Q: What does RPBE ΔSCF on r2SCAN+rVV10 geometries give for a surface Al atom (bonded to 9 Al, and to Cl and Ta of the adsorbate; 0.2 Å above the adsorbate-free surface's top heavy atom) beside intact adsorbed TaCl5 on Al(111) (clean surface) (coverage 0.91 per nm²) (remark: its lab check passed, but had no case like this)?
A: The binding energy of the Al 2p3/2 photoemission line (zero at the Fermi level, calibrated using one measured line) is 72.75 eV and the Al 2p3/2 relative binding energy (substrate line set to zero) is 0.11 eV.

Q: What does HSE06 ΔSCF on r2SCAN+rVV10 geometries give for a surface Al atom (bonded to 5 O; 1.4 Å below the adsorbate-free surface's top heavy atom; one of 2 alike) beside reacted TaBr5 (turned into Br5HOTa (with OH from the slab, with no bond to the surface)) on hydroxylated α-Al<sub>2</sub>O<sub>3</sub>(0001) surface with 15.3 bridging OH groups per nm² (coverage 0.73 per nm²) (remark: its lab check passed, but had no case like this; its calibration, in a metal, may not carry over; other products may be lower)?
A: The Al 2p3/2 binding energy (referenced to the vacuum level of the adsorbate-free surface, calibrated to one measured line) is 77.87 eV.